First-principles data

| Compound | Space group | System | Method | Remark | Result |
|---|---|---|---|---|---|
| CaSb2Zn2 | P-3m1 | zinc-site aluminum, 1 out of 12 | GGA-PBE | - | DOS near E_F (about ±0.4 eV) 0.136 states/eV per atom |
| B6TaV2 | R-3m | - | GGA-PBEsol | - | DOS near E_F (about ±0.4 eV) 0.416 states/eV per atom; enthalpy of mixing ΔH_mix from the P6/mmm end members VB2 and TaB2 20.79 meV atom⁻¹ |
| Hf3N8Nb4Zr | P-6m2 | nitrogen-site oxygen (next to 3 Hf and 3 Nb), 1 out of 16 | r²SCAN | - | DOS near E_F (about ±0.4 eV) 0.349 states/eV per atom |
| PtSeTe | P3m1 | selenium-site arsenic, 1 out of 9 | GGA-PBE | doubtful | DOS near E_F (about ±0.4 eV) 0.318 states/eV per atom |